Q: What does rev-vdW-DF2//r2SCAN+rVV10 give for Ge(111), each top Ge atom capped by one H, after adsorption of 1.6 HF nm⁻² (surface area of 1.25 nm² per cell) (remark: a rebuilt layer, which a real surface needn't reach; r2SCAN+rVV10 missed its lab check on level shifts)?
A: The shift of the vacuum level from the unmodified surface (against the potential deep in the slab) is 0.56 eV.

Task: estimate the PBEsol ΔSCF on r2SCAN+rVV10 geometries result for a B atom (bonded to 4 H, and to Si of the surface) of intact adsorbed BH3 on dimerized (100) surface of Si0.5Ge0.5 with (2×1) periodicity and one hydrogen atom adsorbed on each dimer atom (surface coverage 0.82 nm⁻²) (remark: not checked against measurements; one random arrangement of the alloy).
Answer: core-level B 1s binding-energy shift (relative to B bonded to 3 H in gaseous BH3) -5.06 eV

Task: estimate the LAK on r2SCAN geometries result for an O atom (bonded to 1 Ga and 2 Zn; 2.93 Å from the defect) at an O vacancy with one H 3.9 Å away (charge -1; as H on metal; the missing O was bonded to 4 Zn; the metals nearest to the vacant site are Zn at 1.6 Å, Zn at 1.8 Å, Zn at 1.9 Å, Zn at 2.1 Å and Zn at 2.9 Å) in amorphous Ga-Zn oxide (Ga:Zn = 1:2) (remark: such values missed their lab check; a learned potential made the glass; it may ionize in a larger cell; metals trap two of the electrons, and in HSE06 such forms are almost never as stable as charge +1).
Answer: quadrupole coupling C_Q of ¹⁷O 5.13 MHz

Q: What does DD-PBE0 on HSE06 geometries give for a pair made of hafnium-site barium and a lithium interstitial defect in monoclinic hafnium oxide (space group P2_1/c, No. 14) (charge 0, spin 1/2, about C1 symmetry, nucleus: Ba with 8 O at 2.37 to 3.21 Å, part of the defect, 4.41 Å from the atom with the most spin) (remark: this charge is never the stable one)?
A: The quadrupole coupling eQVzz/h of ¹³⁷Ba is -110 MHz and the net spin on the atom (in its Voronoi cell) is 0.013 electrons.

Task: estimate the r2SCAN-D4/SMD//B3LYP-D4 result for Ta-O bond breaking by HF2⁻(aq) in Ta2O5 modeled as a TaO(OH)2-OTaO(OH)2 cluster (6 added explicit waters, c(etchant) = 1 mol/L, via initial addition of the new group to the metal) (remark: this method missed its lab check; rough, as its top isn't a saddle; the metal has fewer neighbors than in many solids, so may react far more easily than its film; the metal may hold too few waters; ωB97M-V's barriers on metals are below measured ones; forms with a further bridge, which can be much lower, were left out).
Answer: Gibbs energy barrier at 25 °C (largest rise from the reactants or any minimum reached first) 62.3 kJ/mol and log10 of the Eyring rate per bond in s⁻¹ (25 °C, 1 mol/L of etchant) 1.9

Q: What does HSE06-D3(BJ)//r2SCAN+rVV10 give for the etch step (*N)2(*NH)SiCl + HF(g) + HF(g) → (*N)2SiClF + *NH2 + HF(g) (HF breaking the Si-N back bond (to *NH), with a second HF as the proton's relay) on β-Si3N4(0001) with 6.0 Cl and 6.0 NH per nm² (1.50 nm² cell) (remark: r2SCAN+rVV10 missed its lab check on barriers; a higher saddle may lie on the way; the path runs on past a lower adduct)?
A: The activation barrier (from the adsorbed state) is 1.80 eV, the transition-state energy (relative to the separated reactants) is 1.31 eV, the reverse barrier (from an intermediate) is 0.95 eV and the overall barrier (largest rise from any state to a later one, desorption included) is 1.92 eV.

Q: What does HSE06 give for N on O's site next to Si on Ga's site in InGaZnO4 (space group P2/m) (with its cations ordered, on the O site with 2 Ga + 2 Zn neighbours at a mean 2.03 Å, net spin 0 μB at charge +2 and 1 μB at charge +1, in a metastable form at charge +2) (remark: a lower electronic state was found; one vibration describes it poorly; such barriers missed their lab check, and real ones can be far lower)?
A: The classical capture barrier from the configuration-coordinate curves (electron capture at charge +2) is 0.15 eV and the classical capture barrier from the configuration-coordinate curves (hole capture at charge +1) is 0.69 eV.

Q: What does PBE0-D3(BJ)//ωB97X-D3(BJ) give for the gas-phase ion-pair formation e⁻ + AsH(NEtMe)2 → AsH(NEtMe)⁻ + NEtMe⁺ (rearranged) + e⁻ (remark: not checked against measurements)?
A: The thermochemical threshold energy at 0 K is 6.57 eV.

Q: What does DLPNO-CCSD(T)/CBS//B3LYP-D4 plus ωB97M-V/SMD solvation give for the aqueous cleavage of the Si-C bond of Si(OH)3-CH3 (a cluster model of a low-k organosilicate) by water (4 further explicit waters, in pure water, direct path with no adduct) (remark: this method missed its lab check)?
A: The Gibbs energy barrier at 25 °C (largest rise from the reactants or any minimum reached first) is 219.0 kJ/mol and the log10 of the Eyring rate per bond in s⁻¹ (25 °C, in pure water) is -25.6.

Task: estimate the r2SCAN result for a pair made of silicon-site hafnium and oxygen-site sulfur in alpha-quartz silica (net charge 0 e) (remark: such values missed their lab check).
Answer: initial-state O 1s binding-energy shift from the perfect crystal (one atom 3.9 Å from the defect's centre, the lower in value of 2 sorts there) -0.14 eV, initial-state O 1s binding-energy shift from the perfect crystal (one atom 3.9 Å from the defect's centre, the higher in value of 2 sorts there) -0.06 eV, initial-state O 1s binding-energy shift from the perfect crystal (one atom 4.2 Å from the defect's centre) 0.38 eV and initial-state Si 2p binding-energy shift from the perfect crystal (one atom 5.0 Å from the defect's centre) 0.21 eV

Task: estimate the ωB97M-V//r2SCAN+rVV10 result for WF6 adsorbed on bare monoclinic WO3(001) (coverage 0.92 per nm², intact) (remark: not checked against measurements).
Answer: adsorption energy (negative if bound) -0.64 eV

Q: What does RPBE//rev-vdW-DF2 give for the reaction CH3CH(CH3)OH* → CH3CH(CH2)OH* + H* on Ir(111) precovered with 1.9 hfac per nm² (1.61 nm² cell, hfac: hexafluoroacetylacetonate) (remark: the reactant is unbound in this method, so this means little)?
A: The activation barrier from the adsorbed reactant is 0.78 eV.